Calculated properties

When NaLi2AsBr6 (space group R-3) is calculated with LDA, the computed minimum vertical band gap is 3.065 eV.
We ran HSE on Cd2Sn2AsP3 (space group C2) and found that its computed minimum vertical band gap is 0.924 eV.